Simulation summary

According to r²SCAN, IrGdH2 [Cmcm] (remark: the magnetic order is undecided) has a net magnetic moment μ of 0.00 μ_B/atom.